r2SCAN meta-GGA run on Sc4Ag2CuAl (R-3m), neutral Cu-on-Al antisite, 32-atom cell, from the pure elements finished: defect formation energy = 0.6 eV
HSE06 hybrid DFT run on ordered Mg0.5Zn0.5S0.5Se0.5 (P63mc, No. 186), neutral point defect V_{S}, 32-atom cell finished: computed largest E_g near the Fermi energy = 2.548 eV, computed E_gap (HOMO-LUMO) = 2.548 eV
mTASK run on imiterite Ag2HgS2(010) surface, 7.9 Å film finished: computed E_g = 1.7 eV
MACE-MPA-0 (machine-learned potential) run on CdPbO3(0001) surface (R-3, No. 148), 10.0 Å film finished: surface energy per unit area = 0.6 J m⁻²
r2SCAN meta-GGA run on WSi3C4(010) surface (Cm, No. 8), 7.7 Å film finished: DOS within ~0.2 eV of E_F = 0.240 states/eV per atom
SevenNet-l3i5 (machine-learned potential) run on BaZnOS(100) surface (Pca21, No. 29), 6.2 Å film finished: surface energy per unit area = 0.3 J m⁻²
DFT (PBEsol) run on ordered PbSnSe0.5S1.5 (Cmmm, No. 65) finished: volume per atom = 25 Å³/atom
r2SCAN meta-GGA run on Na3H2I (Immm, No. 71) finished: ΔE_f = -0.7 eV per atom